Task: estimate the r2SCAN meta-GGA result for Sr4BiO7 (P21).
Answer: net spin magnetic moment including spin–orbit interaction 1.00 μB per formula unit

Task: estimate the r2SCAN meta-GGA result for TaMnB (Pmma).
Answer: net spin magnetic moment including spin–orbit interaction 0.28 μB per formula unit

Q: What does r2SCAN meta-GGA give for Tl2UOs3O12 (R-3m)?
A: The net spin magnetic moment including spin–orbit interaction is 0.64 μB per formula unit.

Q: What does r2SCAN meta-GGA give for Ba14SrIr (Imm2)?
A: The net spin magnetic moment including spin–orbit interaction is 0.20 μB per formula unit.

Q: What does r2SCAN+U+rVV10 give for CsPb3Cu4Cl12 (R32)?
A: The net spin magnetic moment including spin–orbit interaction is 1.00 μB per formula unit.

Task: estimate the r2SCAN meta-GGA result for Ba2BiZnO6 (Fm-3m).
Answer: net spin magnetic moment including spin–orbit interaction 0.75 μB per formula unit

Q: What does r2SCAN meta-GGA give for Rh3Pt2B2 (C2/m)?
A: The net spin magnetic moment including spin–orbit interaction is 0.00 μB per formula unit.

Task: estimate the r2SCAN meta-GGA result for U2As (P21/m).
Answer: net spin magnetic moment including spin–orbit interaction 2.52 μB per formula unit